Computed values

When FePtPd2Ni2 (C2) is calculated with r2SCAN, the theoretical energy band gap is 0.00 eV.
When the (11-20) surface of Al2AsSb (R3m) (10.6 Å film) is calculated with PBE0@PBE, the theoretical energy band gap is 1.73 eV.
We ran PET-MAD-S 1.6 (machine-learned potential) on a Na_Zr center (site 1 of 2) in HfZr2TiSi4 (Pm) (1/8 substitution) and found that its substitution energy E_sub is 3.18 eV.
We ran r2SCAN+D3(BJ) on ordered Sr0.375Ca0.625 (I4/mmm) and found that its incompressibility is 16 GPa.
We ran EAM (force field) on Fe3PtPd2 (P4/mmm) and found that its incompressibility is 184 GPa.
When ordered Ta0.25Nb0.75Al3 (Pmmm) is calculated with r2SCAN (remark: doubtful: it includes the strain energy of another functional's geometry), the heat of formation is -0.46 eV/atom.
When Ca2MgPbGe2 (P-4m2) is calculated with SevenNet-l3i5 (machine-learned potential), the V/N is 27.5 Å^3/atom.
When the (100) surface of HInO2 (Pmn21) (8.2 Å film) is calculated with PBEsol, the surface formation energy is 1.32 J/m^2.
When the (001) facet of ordered Ge0.5Si0.5O2 (P2_1) (14.1 Å thick layer) is calculated with PBE+D3, the conduction band minimum below the vacuum level is 5.10 eV.
We ran LDA on ScZr (P3m1) and found that its DOS within ~0.4 eV of EF is 1.435 states/eV per atom.
When the (110) facet of Ag2Cu2Al (I4mm) (6.3 Å thick layer) is calculated with r2SCAN, the DOS within ~0.2 eV of EF is 0.352 states/eV per atom.
We ran MEAM (force field) on the (110) facet of NiCu3 (Pmmm) (4.2 Å thick layer) and found that its surface formation energy is 1.23 J/m^2.